## cubic zinc copper oxide (Zn<sub>3</sub>CuO) (space group Pm-3m, cubic)
GGA-PBEsol results
ν (Hill average): 0.413
longitudinal sound velocity v<sub>l</sub> (polycrystalline): 4.390 km s⁻¹
transverse elastic wave velocity in the polycrystal: 1.687 km s⁻¹
θ<sub>D</sub>^el: 239.7 K

## monoclinic lead magnesium zinc selenide (Pb<sub>2</sub>MgZnSe<sub>4</sub>) (space group Pm, monoclinic)
HSE results
CBM effective mass: 0.53 m₀

## tetragonal intermetallic MgScHf (space group I4mm, tetragonal)
GGA-PBEsol results
elastic constant C<sub>13</sub>: 47.98 GPa
elastic constant C<sub>33</sub>: 85.98 GPa
elastic constant C<sub>44</sub>: 55.11 GPa
ν (Hill average): 0.246
longitudinal sound velocity v<sub>l</sub> (polycrystalline): 4.355 km s⁻¹
transverse elastic wave velocity in the polycrystal: 2.526 km s⁻¹

## orthorhombic scandium indium gallium nitride (ScIn<sub>2</sub>GaN<sub>4</sub>) (space group Cmmm, orthorhombic)
HSE results
theoretical minimum vertical band gap: 1.983 eV

## tetragonal intermetallic Ta<sub>6</sub>WPd (space group I4/mmm, tetragonal)
HISS results
elastic constant C<sub>33</sub>: 263.5 GPa
elastic constant C<sub>44</sub>: 125.1 GPa
ν (Hill average): 0.325
longitudinal sound velocity v<sub>l</sub> (polycrystalline): 4.629 km s⁻¹
transverse elastic wave velocity in the polycrystal: 2.355 km s⁻¹
θ<sub>D</sub>^el: 303.8 K

## orthorhombic titanium bismuth antimonide (Ti<sub>2</sub>BiSb<sub>3</sub>) (space group Fmm2, orthorhombic), +0.5% equibiaxial strain in (001)
r²SCAN results
near-Fermi-level density of states (DOS, window half-width ≈ 0.2 eV): 0.307 states/eV per atom
strain energy: 0.510 meV/atom
direction-averaged in-plane stress σ<sub>ip</sub> (positive for tension): 0.851 GPa

## monoclinic intermetallic AgPd<sub>7</sub>Al<sub>8</sub> (space group Cm, monoclinic)
PET-OMat-S (machine-learned potential) results
polycrystalline shear modulus in the Voigt-Reuss-Hill approximation: 33.69 GPa
polycrystalline Young's modulus (Hill): 91.90 GPa
ν (Hill average): 0.364
longitudinal sound velocity v<sub>l</sub> (polycrystalline): 4.747 km s⁻¹
transverse elastic wave velocity in the polycrystal: 2.196 km s⁻¹
θ<sub>D</sub>^el: 293.0 K

## trigonal LaMnSbO<sub>6</sub> (space group P312, trigonal), at a pressure of 9 GPa
GGA-PBEsol results
magnetic moment per atom: 0.33 μB per atom

## trigonal intermetallic Cu<sub>7</sub>Au<sub>2</sub> (space group P-31m, trigonal)
EAM (force field) results
cell volume per atom: 13.2 Å3/atom

## tetragonal strontium cobalt phosphide (SrCo<sub>4</sub>P<sub>3</sub>) (space group P4/mmm, tetragonal), lattice parameters set to SrRh<sub>4</sub>P<sub>3</sub> values
MS-PBEl results
near-Fermi-level density of states (DOS, window half-width ≈ 0.2 eV): 0.560 states/eV per atom

## Fe4Ir2GaSn (space group P-4m2), on the lattice of Fe4Ir2GaGe
HSE results
theoretical energy band gap: 0.00 eV

## orthorhombic Y<sub>2</sub>Ni<sub>8</sub>SiGe (space group Immm, orthorhombic), +1% equibiaxial strain in (001)
r²SCAN results
cell volume per atom: 13.7 Å3/atom